First-principles data

clean (100) surface of germanium with p(2×2) ordering of buckled dimers, surface Ge atom (bonded to 3 Ge, and to Zr of the adsorbate; 0.3 Å below the adsorbate-free surface's top heavy atom) beside the adsorbed product of the step Zr(NMe2)4 → Zr(NMe2)3* + NMe2*, surface concentration Γ = 0.78 nm⁻² by r2SCAN on r2SCAN+rVV10 geometries (remark: the product may have lower forms) => Q_Bader of Ge (ground state) -0.33 e, Ge Bader charge (core-hole state, incl. hole charge) -0.60 e